compound & symmetry & functional & result \\
\hline
LaAsO4 & I41/amd & r2SCAN shifted to the HSE06 gap & refractive index at long wavelengths 1.79; electronic permittivity 3.21; refractive index at 589 nm 1.81; birefringence at long wavelengths 0.073; birefringence at 589 nm 0.075; Abbe number 53 \\
Cs$_2$RhF$_6$ & I4/mmm, tetragonal & r2SCAN shifted to the HSE06 gap & refractive index at long wavelengths 1.57; electronic permittivity 2.46; refractive index at 589 nm 1.59; birefringence at long wavelengths 0.035; birefringence at 589 nm 0.040; onset of direct absorption at 1 per μm 5.13 eV \\
Br2CeCs2I4 & C2/m, No. 12 & r2SCAN+rVV10 shifted to the HSE06 gap & refractive index at long wavelengths 2.02; electronic permittivity 4.08; refractive index at 589 nm 2.27; birefringence at long wavelengths 0.091; birefringence at 589 nm 0.248; onset of direct absorption at 1 per μm 2.18 eV \\
Ba4GeBr4 & C2/m & r2SCAN+rVV10 shifted to the HSE06 gap & refractive index at long wavelengths 2.49; electronic permittivity 6.20; refractive index at 589 nm 2.41; birefringence at long wavelengths 0.302; birefringence at 589 nm 0.358; onset of direct absorption at 1 per μm 1.10 eV \\
Na3PaS4 & Cmmm & r2SCAN shifted to the HSE06 gap & refractive index at long wavelengths 2.20; electronic permittivity 4.85; refractive index at 589 nm 2.34; birefringence at long wavelengths 0.237; birefringence at 589 nm 0.288; Abbe number 10 \\
MgICl & P2$_1$/m, monoclinic & r2SCAN+rVV10 shifted to the HSE06 gap & refractive index at long wavelengths 1.88; electronic permittivity 3.54; refractive index at 589 nm 1.92; birefringence at long wavelengths 0.031; birefringence at 589 nm 0.037; Abbe number 30 \\
BaCeAlS4 & P21/m & r2SCAN+rVV10 shifted to the HSE06 gap & refractive index at long wavelengths 2.15; electronic permittivity 4.61; refractive index at 589 nm 2.21; birefringence at long wavelengths 0.044; birefringence at 589 nm 0.041; Abbe number 24 \\
SrGa$_2$Sb$_2$O$_7$ & R32, rhombohedral & r2SCAN shifted to the HSE06 gap & refractive index at long wavelengths 1.86; electronic permittivity 3.44; refractive index at 589 nm 1.90; birefringence at long wavelengths 0.095; birefringence at 589 nm 0.112; Abbe number 25 \\
Rb3PaPu3Se8 & R-3m & r2SCAN+rVV10 shifted to the HSE06 gap & refractive index at long wavelengths 2.25; electronic permittivity 5.06; refractive index at 589 nm 2.55; birefringence at long wavelengths 0.296; birefringence at 589 nm 0.613; onset of direct absorption at 1 per μm 1.90 eV \\
Li$_6$NiFe(CO$_3$)$_2$(PO$_4$)$_2$ & Pm, monoclinic & r2SCAN+U shifted to the HSE06 gap & refractive index at long wavelengths 1.65; electronic permittivity 2.72; refractive index at 589 nm 1.67; birefringence at long wavelengths 0.090; birefringence at 589 nm 0.095; Abbe number 56 \\
CsK$_2$CuO$_2$ & I4/mmm, tetragonal & r2SCAN shifted to the HSE06 gap & refractive index at long wavelengths 1.82; electronic permittivity 3.32; refractive index at 589 nm 1.89; birefringence at long wavelengths 0.053; birefringence at 589 nm 0.068; Abbe number 16 \\
Rb$_2$Au$_2$TeSe & Amm2, orthorhombic & r2SCAN+rVV10 shifted to the HSE06 gap & refractive index at long wavelengths 2.26; electronic permittivity 5.12; refractive index at 589 nm 2.42; birefringence at long wavelengths 0.422; birefringence at 589 nm 0.520; onset of direct absorption at 1 per μm 3.08 eV \\